DFT results

## BaPdS2, (110) film, about 11 Å thick, with Pb for the outermost Ba
HSEsol results
VBM depth below vacuum: 5.53 eV

## ZrCoSi [P2<sub>1</sub>/m], substitutional arsenic impurity at the silicon site (next to 3 Co and 6 Zr), on 1 of 12 sublattice sites
DFT-r2SCAN results
remark: doubtful: the average over energy may be far from the value at the Fermi level itself, and can even change the other way
electronic density of states near the Fermi level (within about 0.4 eV): 0.664 states/eV per atom

## SrLa<sub>3</sub>MgIn<sub>3</sub> [R3m]
DFT-HSE06 results
calculated electronic band gap: 0.00 eV

## NbVAl<sub>2</sub> [P4/mmm], neutral missing vanadium atom, 32-atom supercell
DFT-r2SCAN results
electronic density of states near the Fermi level (within about 0.4 eV): 0.577 states/eV per atom

## Pd<sub>8</sub>Au [I4/mmm]
DFT-r2SCAN results
electronic density of states near the Fermi level (within about 0.4 eV): 1.628 states/eV per atom

## Sr<sub>2</sub>RuRhGe<sub>2</sub> [P-4m2], neutral rhodium on the germanium site, 24-atom supercell
DFT-PBEsol results
electronic density of states near the Fermi level (within about 0.4 eV): 0.567 states/eV per atom

## Mn<sub>3</sub>CuFe<sub>2</sub>Ge<sub>6</sub> [C2/m]
PET-OMat-S (machine-learned potential) results
arithmetic mean of the Voigt and Reuss shear moduli: 75.05 GPa
Young's modulus E in the Hill approximation: 188.1 GPa
largest normal-mode wavenumber at the simulation cell's Brillouin-zone center: 324.1 cm^-1
alloy formation enthalpy from the Cmmm parent compounds Mn<sub>2</sub>FeGe<sub>3</sub> and Cu<sub>2</sub>FeGe<sub>3</sub>: 1.399 meV/atom
Hill-averaged Poisson ratio: 0.253
aggregate compressional wave velocity V<sub>P</sub>: 5.621 km s⁻¹

## Mn<sub>4</sub>AuC<sub>2</sub>As [P-6m2]
MACE-MPA-0 (machine-learned potential) results
remark: without LO-TO splitting
highest phonon wavenumber at q = 0 (without LO–TO splitting): 459 cm^-1